* W3MoSO7 [Pm]: r2SCAN (remark: doubtful: it includes the strain energy of another functional's geometry) enthalpy of mixing ΔH_mix from the Pmm2 end members W3MoS8 and W3MoO8 31.82 meV/atom